First-principles data

formula & system & theory & remark & tail-group tilt (from surface normal) [°] \\
\hline
bare RuO2(110) surface & ordered monolayer of the carboxylic acid C19H38O2 (R-COOH → RCOO* + H*, R = octadecyl, H* on a surface anion), molecular coverage 2.55 nm⁻², 1 per periodic cell & rev-vdW-DF2 & this kind of calculation missed its lab check; r2SCAN+rVV10's magnetism here may be an artefact; such tilts were far too large; without spin, though the layer may be magnetic & 64 \\
uncoated θ-TaN(0001) whose outermost layer is Ta & ordered monolayer of the carboxylic acid C19H38O2 (R-COOH → RCOO* + ½ H2, R = octadecyl), molecular coverage 4.48 nm⁻², 1 per periodic cell & rev-vdW-DF2 & this kind of calculation missed its lab check; such tilts were far too large; a carboxylate has bent over, and binds through its carbon too & 40 \\
clean rutile GeO2(110) slab & ordered monolayer of the amine C18H39N (R-NH2 → RNH2*, R = octadecyl), molecular coverage 2.8 nm⁻², 1 per periodic cell & rev-vdW-DF2 & this kind of calculation missed its lab check; sensitive to the slab's thickness; such tilts were far too large & 61 \\
adsorbate-free Rh(111) surface & ordered monolayer of the alkyne C14H26 (R-C≡CH → RCC* + ½ H2, R = dodecyl), molecular coverage 5.36 nm⁻², 1 per periodic cell & rev-vdW-DF2 & this kind of calculation missed its lab check; such tilts were far too large & 2 \\
bare AlN(10-10) & ordered monolayer of the phosphonic acid C6H6F9O3P (R-PO(OH)2 → RPO3H* + H*, R = 1H,1H,2H,2H-perfluorohexyl, H* on a surface anion), 3.24 molecules per nm², 1 per cell & rev-vdW-DF2 & this kind of calculation missed its lab check; such tilts were far too large; protons moved, so the layer isn't quite the equation's product & 42 \\
bare TiC(100) surface & ordered monolayer of the carboxylic acid C7H6O2 (R-COOH → RCOO* + ½ H2, R = phenyl), molecular coverage 3.57 nm⁻², 1 per periodic cell & rev-vdW-DF2 & this kind of calculation missed its lab check; such tilts were far too large & 3 \\
adsorbate-free Re(0001) surface & ordered monolayer of the carboxylic acid C19H38O2 (R-COOH → RCOO* + ½ H2, R = octadecyl), molecular coverage 3.81 nm⁻², 1 per periodic cell & rev-vdW-DF2 & this kind of calculation missed its lab check; such tilts were far too large & 48 \\
bare wurtzite ZnO(10-10) & ordered monolayer of the phosphonic acid C6H6F9O3P (R-PO(OH)2 → RPO3H* + H*, R = 1H,1H,2H,2H-perfluorohexyl, H* on a surface anion), molecular coverage 1.99 nm⁻², 1 per periodic cell & rev-vdW-DF2 & this kind of calculation missed its lab check; such tilts were far too large & 92 \\
adsorbate-free Al(111) surface & ordered monolayer of the carboxylic acid C7H5F9O2 (R-COOH → RCOO* + ½ H2, R = 1H,1H,2H,2H-perfluorohexyl), molecular coverage 2.42 nm⁻², 1 per periodic cell & rev-vdW-DF2 & this kind of calculation missed its lab check; such tilts were far too large & 65 \\
bare α-Al2O3(1-102) & ordered monolayer of the amine C4H11N (R-NH2 → RNH2*, R = butyl), 4.11 molecules per nm², 1 per cell & rev-vdW-DF2 & this kind of calculation missed its lab check; such tilts were far too large & 42 \\
4H-SiC(0001) slab whose top Si atoms each carry one OH & ordered monolayer of the aminosilane C10H17NSi (O-H* + R-SiMe2(NMe2) → O-SiMe2R* + HNMe2, R = phenyl), molecular coverage 2.04 nm⁻², 1 per periodic cell & rev-vdW-DF2 & this kind of calculation missed its lab check; on the hexagonally stacked one of this polytype's two terraces; such tilts were far too large; the reference surface relaxed to a lower form & 58 \\
bare Ag(111) & ordered monolayer of the phosphonic acid C8H19O3P (R-PO(OH)2 → RPO3* + H2, R = octyl), 4.63 molecules per nm², 1 per cell & rev-vdW-DF2 & this kind of calculation missed its lab check; such tilts were far too large & 39 \\
adsorbate-free Nb(110) surface & ordered monolayer of the carboxylic acid C11H5F17O2 (R-COOH → RCOO* + ½ H2, R = 1H,1H,2H,2H-perfluorodecyl), molecular coverage 2.61 nm⁻², 1 per periodic cell & rev-vdW-DF2 & this kind of calculation missed its lab check; such tilts were far too large; a carboxylate has bent over, and binds through its carbon too & 48 \\
bare rutile SnO2(110) & ordered monolayer of the phosphonic acid C7H9O3P (R-PO(OH)2 → RPO3H* + H*, R = benzyl, H* on a surface anion), 2.33 molecules per nm², 1 per cell & rev-vdW-DF2 & this kind of calculation missed its lab check; sensitive to the slab's thickness; such tilts were far too large; protons moved, so the layer isn't quite the equation's product & 61 \\
bare Au(111) & ordered monolayer of the alkyne C8H6 (R-C≡CH → RCC* + ½ H2, R = phenyl), 3.43 molecules per nm², 1 per cell & rev-vdW-DF2 & this kind of calculation missed its lab check; such tilts were far too large; without the herringbone reconstruction & 34 \\
bare tetragonal SrTiO3(001), TiO2-ended & ordered monolayer of the carboxylic acid C13H26O2 (R-COOH → RCOO* + H*, R = dodecyl, H* on a surface anion), molecular coverage 3.3 nm⁻², 1 per periodic cell & rev-vdW-DF2 & this kind of calculation missed its lab check; such tilts were far too large & 55 \\
adsorbate-free Pt(111) surface & ordered monolayer of the phosphonic acid C12H27O3P (R-PO(OH)2 → RPO3H* + ½ H2, R = dodecyl), molecular coverage 3.75 nm⁻², 1 per periodic cell & rev-vdW-DF2 & this kind of calculation missed its lab check; such tilts were far too large & 50 \\
bare NiAl(110) surface & ordered monolayer of the thiol C8H18S (R-SH → RS* + ½ H2, R = octyl), molecular coverage 4.33 nm⁻², 1 per periodic cell & rev-vdW-DF2 & this kind of calculation missed its lab check; such tilts were far too large & 45 \\